* the gas-phase reaction SiCl(CH3)3 + Si(NH2)(OSiH3)3 → Si(CH3)3(NHSi(OSiH3)3) + HCl, second reactant: a molecular model of an amino group on oxide; surface modeled: silicon oxynitride: PW6B95-D3(BJ)//ωB97X-D3(BJ) (remark: not checked against measurements) ΔHTS (298 K, singlet, step 2 of 2, vs. separated reactants) 7.7 kJ mol⁻¹
* the gas-phase protolysis PtCl2(CO)2 + CH3CH(CH3)OH → Pt(CH3CH(CH3)O)Cl(CO)2 + HCl: PBE0-D3(BJ)//ωB97X-D3(BJ) (remark: the same calculation in ωB97M-V missed its lab check on activation energies) ΔHTS (298 K, singlet, step 2 of 2, vs. separated reactants) 74.0 kJ mol⁻¹
* the gas-phase ligand exchange TiI4 + Al(N(CH3)2)3 → Ti(N(CH3)2)I3 + Al(N(CH3)2)2I: PBE0-D3(BJ)//ωB97X-D3(BJ) (remark: not checked against measurements; part of the path wasn't followed, so the barrier may be higher) enthalpy barrier at 298 K for the singlet channel relative to the free reactants -22.3 kJ mol⁻¹
* gas-phase ligand exchange Ir(C2H4)2Cp + AlCl3 → Ir(C2H4)2Cl + AlCpCl2: ωB97M-V//ωB97X-D3(BJ) (remark: not checked against measurements; a lower saddle may exist) ΔHTS (298 K, singlet, step 1 of 2, vs. separated reactants) 16.2 kJ mol⁻¹
* gas-phase ligand exchange Rh(hfac)(CO)2 + Al(CH3)3 → Rh(CH3)(CO)2 + Al(hfac)(CH3)2, hfac: hexafluoroacetylacetonate: PW6B95-D3(BJ)//ωB97X-D3(BJ) (remark: not checked against measurements; one step's saddle wasn't found in DFT) ΔHTS (298 K, singlet, step 1 of 2, vs. separated reactants) -14.2 kJ mol⁻¹
* metathesis reaction BBr3 + AlCl3 → BBr2Cl + AlBrCl2 in the gas phase: PBE0-D3(BJ)//ωB97X-D3(BJ) (remark: not checked against measurements) ΔHTS (298 K, singlet, step 2 of 2, vs. separated reactants) -36.2 kJ mol⁻¹
* oxidative addition Ni(PF3)3(g) + HI(g) → NiHI(PF3)3(g): r2SCAN-D4//ωB97X-D3(BJ) (remark: the same calculation in ωB97M-V missed its lab check on activation energies) ΔHTS (298 K, singlet, step 2 of 2, vs. separated reactants) -86.7 kJ mol⁻¹
* oxidative addition RhCl(CO)2(g) + H2(g) → RhH2Cl(CO)2(g): ωB97M-V//ωB97X-D3(BJ) (remark: this method missed its lab check on activation energies) ΔHTS (298 K, singlet, step 2 of 2, vs. separated reactants) -41.3 kJ mol⁻¹
* gas-phase addition Ta((CH3)3CN)(N(CH3)2)3 + BH3 → TaH(BH2NC(CH3)3)(N(CH3)2)3: PBE0-D3(BJ)//ωB97X-D3(BJ) (remark: not checked against measurements; part of the path wasn't followed, so the barrier may be higher) ΔHTS (298 K, singlet, step 2 of 2, vs. separated reactants) -109.2 kJ mol⁻¹
* metathesis reaction VCl4 + Al(CH3)3 → V(CH3)Cl3 + Al(CH3)2Cl in the gas phase: ωB97M-V//ωB97X-D3(BJ) (remark: not checked against measurements; part of the path wasn't followed, so the barrier may be higher) transition-state enthalpy at 298 K (relative to the separated reactants, doublet path) -17.6 kJ/mol
* metathesis reaction HfCl4 + SiH2Cl2 → HfHCl3 + SiHCl3 in the gas phase: ωB97M-V//ωB97X-D3(BJ) (remark: not checked against measurements; a lower saddle may exist) ΔHTS (298 K, singlet, step 2 of 2, vs. separated reactants) 103.1 kJ mol⁻¹
* protolytic elimination of HCl from NbCl5 + N2H4 to form Nb(NH2NH)Cl4 in the gas phase: ωB97M-V//ωB97X-D3(BJ) (remark: this method missed its lab check on activation energies) ΔHTS (298 K, singlet, step 1 of 2, vs. separated reactants) -21.6 kJ mol⁻¹